Computed values

Calculations on Y2ScZrO (P4/mmm) with DFT-r2SCAN yield an electrons per atom (filled shells, Y 4d) of 2.1, a band centre from the Fermi level (filled shells, Y 4d) of -1.35 eV, an electrons per atom (filled shells, Sc 3d) of 1.6, a band centre from the Fermi level (filled shells, Sc 3d) of -1.76 eV, an electrons per atom (filled shells, Zr 4d) of 3.0 and a band centre from the Fermi level (filled shells, Zr 4d) of -1.03 eV.
Calculations on NbV8W3 (P3m1) with DFT-r2SCAN yield an absorption of a small sphere in water (400 to 700 nm) of 8.6 μm²/μm³ and an absorption of a small sphere in water (700 to 1350 nm) of 2.9 μm²/μm³.
With DFT-HSE06, we obtain for Hf2ON2 (P1) a theoretical least direct gap of 3.28 eV, a theoretical band gap with spin-orbit coupling of 3.16 eV and a theoretical least direct gap with spin-orbit coupling of 3.27 eV.
With DFT-HSE06, we obtain for Ag2CuPSe4 (I-4) a theoretical least direct gap of 1.28 eV and a theoretical band gap with spin-orbit coupling of 1.23 eV.
Calculations on Ir2PtGe4 (C2/m) with DFT-r2SCAN yield an absorption of a small sphere in water (400 to 700 nm) of 11 μm²/μm³ and an absorption of a small sphere in water (700 to 1350 nm) of 5.1 μm²/μm³.
With DFT-r2SCAN, we obtain for Ag4SF (P-1) an electrons per atom (filled shells, Ag 4d) of 9.8, a band centre from the valence band top (filled shells, Ag 4d) of -4.24 eV, an electrons per atom (filled shells, S 3p) of 4.9, a band centre from the valence band top (filled shells, S 3p) of -3.68 eV, an electrons per atom (filled shells, F 2p) of 5.7 and a band centre from the valence band top (filled shells, F 2p) of -5.04 eV.
Calculations on Ba9Sc2Si6O24 (R-3) with DFT-r2SCAN yield a volume of 15.1 Å³/atom.
With DFT-r2SCAN, we obtain for LaPtSnH2 (P6_3/mmc) a mean interband ε2 from 800 to 2500 nm of 20.
Calculations on RbCuMgS2 (Cmme) with r2SCAN+rVV10 yield a field gradient Vzz (Rb) of 2.11 ×10²¹ V/m², a field gradient's asymmetry (Rb) of 0.35, a quadrupole coupling size (Rb) of 6.81 MHz, a highest NQR line (Rb) of 3.47 MHz, a field gradient Vzz (Cu) of -11.3 ×10²¹ V/m² and a field gradient's asymmetry (Cu) of 0.36.
Calculations on Sr2Rh3ZnSb4 (P-4m2) with DFT-r2SCAN yield a reflectance (450 nm) of 28 %, a reflectance (550 nm) of 44 %, a reflectance (633 nm) of 49 % and a reflectance (650 nm) of 51 %.
Calculations on LiAgPdCl6 (P42nm) with DFT-r2SCAN yield a mean Bader basin volume (Li) of 3.9 Å³, a mean Bader basin volume (Ag) of 17.4 Å³, a mean Bader basin volume (Pd) of 13.1 Å³ and a mean Bader basin volume (Cl) of 27.7 Å³.
With r2SCAN+U+rVV10, we obtain for Sn2MoF8 (P-1) an elastic constant (C44) of 22.7 GPa, an elastic constant (C55) of 14.4 GPa, an elastic constant (C66) of 13.2 GPa, an elastic constant (C14) of -1.9 GPa, an elastic constant (C15) of 6.0 GPa and an elastic constant (C16) of 1.6 GPa.
Calculations on Pa3PuN7 (Cmcm) with DFT-r2SCAN yield a hole mass (along b) of 2.8 m_e, a hole mass (along c) of 3.8 m_e and a hole mass (along a) of 5.5 m_e.
With DFT-r2SCAN, we obtain for CaYAu5Ga2 (P4/mmm) a states at the Fermi level of 0.39 per eV per atom.
Calculations on TaVB2 (Amm2) with DFT-r2SCAN yield a formation energy of -0.87 eV/atom.
Calculations on K2LiInP2 (Ibam) with r2SCAN+rVV10 yield a band centre from the valence band top (filled shells, P 3p) of -1.52 eV.
Calculations on ScNbC (Pmmn) with DFT-r2SCAN yield a reflectance (450 nm) of 38 %, a reflectance (550 nm) of 44 %, a reflectance (633 nm) of 50 % and a reflectance (650 nm) of 51 %.
With r2SCAN+U, we obtain for V2O2F3 (P-1) an electron mass (at 16° from [1−10]) of 1.8 m_e, an electron mass (at 25° from [110]) of 5.3 m_e and an electron mass (at 6° from the normal to the ab plane) of 21 m_e.
Calculations on MgMnV(PO4)2F2 (P1) with r2SCAN+U yield an elastic constant (C11) of 162 GPa, an elastic constant (C12) of 52.9 GPa, an elastic constant (C13) of 45.9 GPa, an elastic constant (C22) of 189 GPa, an elastic constant (C23) of 49.8 GPa and an elastic constant (C33) of 103 GPa.
Calculations on Mg2Pd4InSn (R-3m) with DFT-r2SCAN yield an interband ε2 (3 eV) of 8.2 and an interband ε2 (5 eV) of 5.6.
Calculations on Y3Pd8Ag (R3m) with DFT-r2SCAN yield a reflectance (450 nm) of 56 %, a reflectance (550 nm) of 58 %, a reflectance (633 nm) of 54 % and a reflectance (650 nm) of 53 %.
Calculations on Mg2Pt5ZnSi2 (P4/mbm) with DFT-r2SCAN yield a reflectance (450 nm) of 52 %, a reflectance (550 nm) of 57 %, a reflectance (633 nm) of 55 % and a reflectance (650 nm) of 55 %.
Calculations on NiIrCl6 (P-31c) with r2SCAN+U+rVV10 yield a mean Bader charge (Ni) of 1.15 e, a mean Bader charge (Ir) of 1.21 e and a mean Bader charge (Cl) of -0.39 e.
Calculations on BaLa(BO3)2 (R-3) with DFT-r2SCAN yield a formation energy of -2.89 eV/atom.